DFT results

At the PBEsol+DMFT level, BaVNiAs2 [I-4m2] shows a maximum long-time d-shell magnetic moment in the paramagnetic phase of 1.041 μ_B, a maximum instantaneous local moment of a d shell of 2.139 μ_B and a mass enhancement factor of 2.043.
At the DFT (PBEsol) level, FeCo2PdN [P4/mmm] (+1.12% shear strain between [110] and [001]) shows a wavenumber of the lowest-lying optical phonon at the Brillouin zone centre (negative if imaginary) of 112.9 cm-1.
At the HSE06 hybrid DFT level, YTaO4 [Cmc21] shows an effective mass of electrons of 1.58 mₑ.
According to DFT (PBEsol), MgAg₂SnS₄ [I4̄2m, #121] has a volume of 23.2 A^3/atom.
According to r2SCAN meta-GGA, Ba₃ZrSnPbO₉ [P3m1, #156] has an effective mass of electrons of 0.33 mₑ.
At the PET-MAD-S 1.6+D3(BJ) (machine-learned potential) level, NbSe2H [R3m] (remark: without LO-TO splitting) shows a highest optical phonon frequency at Γ of 1375 cm-1.
According to PET-MAD-S 1.6 (machine-learned potential), Mo₃Rh₂Cu₃ [Amm2, #38] (remark: doubtful: it relaxed to a cell whose proportions differ from the given one's by over 8%) has a formation enthalpy of 0.18 eV per atom.
According to DFT (PBEsol), Zr2GaBi3 [P-4m2] has an electronic density of states near the Fermi level (within about 0.2 eV) of 0.438 states/eV per atom, a G_Hill of 57.05 GPa, an aggregate Young's modulus Y (VRH) of 140.4 GPa, a C11 of 145.7 GPa, a C12 of 64.33 GPa and a C13 of 49.22 GPa.
At the SCAN+rVV10 level, InSbTeSSe [Pm] shows a volume of 30.6 A^3/atom.
According to PBEsol+SOC, RbY₂TlS₄ [P6̄m2, #187] has a bulk modulus B_0 of 49 GPa.
At the r2SCAN0 level, Y₄Ge₂Br₃Cl [Cm, #8] shows a calculated minimum direct band gap of 1.303 eV.
According to r2SCAN+D3(BJ), ZrTi₂S₅Se [P3m1, #156] has an electronic density of states near the Fermi level (within about 0.2 eV) of 0.095 states/eV per atom.